{"compound": "AuInTe2", "space_group": "Pccm", "method": "TASK", "reciprocal of the direction-averaged inverse hole effective mass [m_0]": 0.449}
{"compound": "GaAl3N2As2", "space_group": "Pm", "method": "HSE06 hybrid DFT", "density of states N(E) averaged over approximately EF ± 0.4 eV [states/eV per atom]": 0.011}
{"compound": "orthorhombic Ca10InHg5", "space_group": "Cmmm", "system": "two dopants in close proximity", "method": "HSE06 hybrid DFT", "remark": "doubtful: it includes the strain energy of another functional's geometry", "pair interaction energy E_int (negative values indicate attraction) [eV]": -0.053}
{"compound": "tetragonal Y4ZnSe3", "space_group": "I4/mmm", "system": "Cl_Se center (site 1 of 2), 1-in-12 replacement", "method": "r2SCAN+D3(BJ)", "density of states N(E) averaged over approximately EF ± 0.4 eV [states/eV per atom]": 0.404}
{"compound": "tetragonal Ti2NbSn", "space_group": "P4/mmm", "system": "Ti_Sn (q = 0) center, 32-atom simulation cell", "method": "optB88-vdW", "density of states N(E) averaged over approximately EF ± 0.4 eV [states/eV per atom]": 1.030}
{"compound": "TiTaMoAl", "space_group": "P4mm", "system": "(110) surface, 6.9 Å film", "method": "GAM", "workfunction [eV]": 4.57}
{"compound": "La3Si2C2", "space_group": "I4/mmm", "system": "(100) surface, 5.7 Å film", "method": "r2SCAN meta-GGA", "E_surf [J/m2]": 1.34}
{"compound": "Cr3As", "space_group": "Pm-3n", "system": "neutral H interstitial, 32-atom cell", "method": "DFT (PBEsol)", "density of states N(E) averaged over approximately EF ± 0.4 eV [states/eV per atom]": 0.880}
{"compound": "hexagonal CoFe", "space_group": "P-6m2", "method": "r2SCAN meta-GGA", "a-axis length [Å]": 2.472, "cell length c [Å]": 4.319}
{"compound": "tetragonal Pt8Ag", "space_group": "I4/mmm", "system": "Vac_Pt (q = 0) center (next to 2 Ag and 8 Pt), 27-atom cell, Pt-rich growth conditions", "method": "DFT (PBEsol)", "formation enthalpy [eV]": 1.13}
{"compound": "BaRuIrAs2", "system": "(100) film, about 8 Å thick, with Co for the outermost Ru", "method": "DFT-LDA", "net spin moment [μB/atom]": 0.06}
{"compound": "rhombohedral Al4Zr2C5", "space_group": "R-3m", "system": "Au_Al center (site 1 of 2), 1-in-12 replacement", "method": "HSE06 hybrid DFT", "density of states N(E) averaged over approximately EF ± 0.4 eV [states/eV per atom]": 0.175}
{"compound": "rhombohedral Li2MgMnF6", "space_group": "R3", "system": "Vac_Mg (q = 0) center, 40-atom simulation cell, with respect to the elemental phases", "method": "HSE06 hybrid DFT", "remark": "doubtful: it includes the strain energy of another functional's geometry", "formation enthalpy [eV]": 7.64}
{"compound": "HfZr2TiSe8", "space_group": "C2/m", "method": "r2SCAN+D3(BJ)", "ΔH_mix relative to Hf3TiSe8 (R-3m) and Zr3TiSe8 (R-3m) [meV per atom]": 0.422}
{"compound": "hexagonal Mg6ZnAl", "space_group": "P-6m2", "system": "Sn_Al center, 1-in-6 replacement", "method": "HSE03", "density of states N(E) averaged over approximately EF ± 0.4 eV [states/eV per atom]": 0.342}
{"compound": "RhZn2Ga", "space_group": "P4/mmm", "system": "Co substituting for Rh, 1 in 8", "method": "r2SCAN meta-GGA", "a-axis length [Å]": 3.739, "cell length c [Å]": 3.895, "⟨d⟩ from the doped site to its 12 NNs [Å]": 2.624, "ΔV_atom/V_atom [%]": -0.807}
{"compound": "tetragonal Hg5S2Te3", "space_group": "I-4m2", "method": "optB86b-vdW", "computed occupied-unoccupied gap [eV]": 0.000}
{"compound": "Na2HfI6", "system": "Vac_Na (q = 0) center in a sheet, 36-atom simulation cell, with respect to the elemental phases", "method": "r2SCAN meta-GGA", "formation enthalpy [eV]": 3.86}
{"compound": "Nb2Cu", "system": "thin film exposing the (001) face, approx. thickness 9 Å, Cr instead of the outermost Nb", "method": "HISS", "remark": "doubtful", "workfunction [eV]": 4.27}
{"compound": "monoclinic PtPdSi", "space_group": "Pm", "system": "Ge_Si center (site 3 of 3), 1-in-12 replacement", "method": "OFR2", "remark": "doubtful: it includes the strain energy of another functional's geometry", "ΔE_sub [eV]": 0.80}
{"compound": "tetragonal SrPd2GaSn(100) surface", "space_group": "P4/nmm", "system": "6.9 Å slab", "method": "r2SCAN meta-GGA", "density of states N(E) averaged over approximately EF ± 0.2 eV [states/eV per atom]": 0.604}
{"compound": "rhombohedral AuIn2Sn2Sb", "space_group": "R-3m", "method": "r2SCAN+SOC", "remark": "doubtful: it includes the strain energy of another functional's geometry", "ΔEf [eV per atom]": 0.00}
{"compound": "tetragonal Zr2Ir3PtSi4", "space_group": "P-4m2", "system": "Zr_Ir (q = 0) center (4-fold site), 40-atom simulation cell", "method": "AM05", "density of states N(E) averaged over approximately EF ± 0.4 eV [states/eV per atom]": 0.376}
{"compound": "trigonal NbWV2S8", "space_group": "P3m1", "system": "O_i (q = 0) center, 36-atom simulation cell", "method": "PBEsol+DMFT", "highest long-lived on-site d-electron moment in the paramagnetic (PM) phase [μB]": 0.853, "max. d-shell μ_inst [μB]": 1.897}